Computed values

| Crystal | Method | Remark | Result |
|---|---|---|---|
| one Sc atom on a free-standing h-BN sheet, one layer thick, with a 21.8° grain boundary built from 5-7 dislocation cores with N-N bonds | HSE06+rVV10 on r2SCAN+rVV10 geometries | not checked against measurements; the highest hop lies on one face, not in the crossing | penetration barrier through the sheet from the most stable site 3.25 eV |
| single Ti atom on suspended pristine single-layer 1H-MoS₂, 6% biaxial tension applied | r2SCAN+rVV10 | not checked against measurements; may not be converged; the highest hop lies on one face, not in the crossing | penetration barrier through the sheet from the most stable site 1.21 eV |
| one Zn atom on free-standing monolayer 1T-HfS2 with two S vacancies, one in each face and as close as they can be | rev-vdW-DF2 on r2SCAN+rVV10 geometries | not checked against measurements | penetration barrier through the sheet from the most stable site 1.01 eV |
| single Zr atom on free-standing monolayer 1H-MoSe₂ with a single Mo vacancy | rev-vdW-DF2 on r2SCAN+rVV10 geometries | not checked against measurements; leaving the opening costs more | penetration barrier through the sheet from the most stable site 6.24 eV |
| one Na atom on suspended single-layer 1H-TaS₂ with two vertically aligned S vacancies, one per face | r2SCAN+rVV10 on rev-vdW-DF2 geometries | not checked against measurements; noisy, as this method makes the sheet falsely magnetic | penetration barrier through the sheet from the most stable site 3.43 eV |
| lone Re atom on free-standing trigonal-prismatic (1H) monolayer MoS₂ with two O replacing the stacked S pair of one column | r2SCAN+rVV10 | not checked against measurements | penetration barrier through the sheet from the most stable site 3.33 eV |
| one Re atom on free-standing monolayer GaS with one S vacancy in the upper face | RPBE on r2SCAN+rVV10 geometries | not checked against measurements; the top is a crossing of two electronic states; the highest hop lies on one face, not in the crossing; leaving the opening costs more | penetration barrier through the sheet from the most stable site 5.61 eV |
| one Y atom on free-standing monolayer h-BN with a 21.8° tilt boundary of pentagons and heptagons, with N-N bonds | r2SCAN+rVV10 | not checked against measurements; the highest hop lies on one face, not in the crossing | penetration barrier through the sheet from the most stable site 3.43 eV |
| single Zr atom on freestanding 1T-TiS₂ monolayer with one S vacancy in the top S layer | RPBE on r2SCAN+rVV10 geometries | not checked against measurements; the atom pulls one of the sheet's from its place; assumes that the spin changes freely; a lower state that displaces an atom of the sheet isn't counted | penetration barrier through the sheet from the most stable site 1.17 eV |
| one H atom on free-standing graphene with a divacancy | HSE06-D3(BJ) on r2SCAN+rVV10 geometries | r2SCAN+rVV10 missed the one such barrier measured; only between two bound sites, not for getting free; leaving the opening costs more; partly strain, at r2SCAN+rVV10's lattice constant | barrier to pass through the sheet from its deepest site 0.47 eV |
| one Ir atom on free-standing nanoporous graphene with a pore made by removing one carbon hexagon, its 6 rim atoms replaced by O | RPBE on r2SCAN+rVV10 geometries | not checked against measurements; assumes that the spin changes freely; a lower state that displaces an atom of the sheet isn't counted | penetration barrier through the sheet from the most stable site 1.46 eV |